Calculated properties

Task: estimate the r2SCAN+rVV10 result for Rb₂CaH₄(001) [I4/mmm] with a C(111) [Fd3̄m] overlayer.
Answer: d_min (film–substrate) 1.10 Å